{"formula": "the reaction CH2C(C)CH* + O* → CH2C(C)C* + OH* on Ru(10-15)", "xc": "optB88-vdW//rev-vdW-DF2", "remark": "not checked against measurements", "reaction energy (each species adsorbed separately) [eV]": 0.36}
{"formula": "reaction MoCp2* + H* → Mo(Cp)* + CpH* on Mo(321)", "xc": "optB88-vdW//rev-vdW-DF2", "remark": "this method puts whole depositions too far uphill", "reaction energy (each species adsorbed separately) [eV]": 0.58}
{"formula": "decomposition of surface-bound CFO to surface-bound CF and oxygen adatom on Rh(111)", "xc": "r2SCAN+rVV10//rev-vdW-DF2", "remark": "not checked against measurements; the slab's lower magnetic state isn't used", "reaction energy (each species adsorbed separately) [eV]": -0.32}
{"formula": "amorphous Al2O3 with 7.2 OH per nm²", "case": "reaction [C2H3O2]* + MoF6 → F* + [C2H3O2]MoF5* at a full inhibitor layer of acetic acid (bound by AcOH + OH* → C2H3O2* + H2O; 5.4 per nm²), 1.11 nm² cell", "xc": "rev-vdW-DF2//r2SCAN+rVV10", "remark": "not checked against measurements; one patch of a glass that a learned potential made; other bonds change too; the reference layer relaxed to a lower form; the slab has a lower form", "reaction energy (from the separated reactants to the adsorbed products) [eV]": 1.41}
{"formula": "surface reaction HCN(ad) → CH(ad) + N(ad) on the Si termination of tetragonal MoSi2(112) in the presence of preadsorbed Si (16.9 atoms per nm²)", "case": "cell cross-section 1.24 nm^2", "xc": "RPBE//rev-vdW-DF2", "remark": "not checked against measurements; the surface itself rearranges; the layer rearranges into a lower form than its reference; the layer has a lower arrangement that the search missed", "reaction energy (each species adsorbed separately) [eV]": -0.16}
{"formula": "BH2N(C(CH3)(NCH(CH3)2))(CH(CH3)2)* → BHN(C(CH3)(NCH(CH3)2))(CH(CH3)2)* + H* on Co(0001)", "xc": "RPBE//rev-vdW-DF2", "remark": "not checked against measurements", "reaction energy (each species adsorbed separately) [eV]": -0.28}
{"formula": "clean Cu(111) surface", "case": "reaction Mo(cht)(CO)3 → Mo(cht)(CO)2* + CO* (Mo(cht)(CO)3 = tricarbonyl(cycloheptatriene)molybdenum), simulation cell cross-section 0.88 nm²", "xc": "RPBE//r2SCAN+rVV10", "remark": "not checked against measurements", "reaction energy (from the separated reactants to the adsorbed products, with the surface annealed) [eV]": 0.84}
{"formula": "amorphous HfO2 with 6.7 OH per nm²", "case": "reaction [C4H10N]* + HfCl4 → Cl* + [C4H10N]HfCl3 at a full inhibitor layer of butylamine (bound by BuNH2 + OH* → C4H10N* + H2O; 4.2 per nm²), less one molecule per cell,, 1.19 nm² cell", "xc": "rev-vdW-DF2//r2SCAN+rVV10", "remark": "not checked against measurements; one patch of a glass that a learned potential made", "reaction energy (from the separated reactants to the separated products) [eV]": -0.23}
{"formula": "F/NH-terminated a-Si3N4 (4.3 F/nm², 4.3 NH/nm²)", "case": "etch step (*N)3SiF + CHF3(g) → (*N)2SiF2 + *N(CHF2) (CHF3 breaking the Si-N back bond), Si site with initial bond lengths Si-F 1.58 Å and Si-N 1.73, 1.77, 1.80 Å, breaking the 1.73 Å bond, 1.16 nm² cell", "xc": "HSE06-D3(BJ)//r2SCAN+rVV10", "remark": "not checked against measurements; its edge-sharing tetrahedra may be unusually reactive; one patch of a glass that a learned potential made; one site of one small amorphous model; the surface is metastable, as it has a lower form", "reaction energy (from the separated reactants to the product) [eV]": 0.88}
{"formula": "a-SiO2 substrate with 4.1 Si-CH3 sites per square nanometre", "case": "reaction HfCp(NMe2)3 → Hf(C5H5)(NMe2)2* + NMe2* (opening one of the surface's Si-O bonds; HfCp(NMe2)3 = (cyclopentadienyl)tris(dimethylamido)hafnium), simulation cell cross-section 1.45 nm²", "xc": "ωB97M-V//r2SCAN+rVV10", "remark": "not checked against measurements; may include the release of crowding strain; one patch of a glass that a learned potential made; the slab may have a lower form", "reaction energy (from the separated reactants to the adsorbed products) [eV]": -0.64}
{"formula": "reaction SiH4* + Cl* → SiH3* + HCl* on Co/Si-terminated CoSi(100) precovered with 8.5 Cl per nm²", "case": "cell cross-section 1.17 nm^2", "xc": "RPBE//rev-vdW-DF2", "remark": "not checked against measurements; the surface itself rearranges; the layer rearranges into a higher form than its reference, and a lower one may exist", "reaction energy (each species adsorbed separately) [eV]": -0.02}
{"formula": "CH2N(CH2)NH2* dissociation into CH2NCH2* and NH2* on Ir(111)", "xc": "RPBE//rev-vdW-DF2", "remark": "not checked against measurements", "reaction energy (each species adsorbed separately) [eV]": -0.51}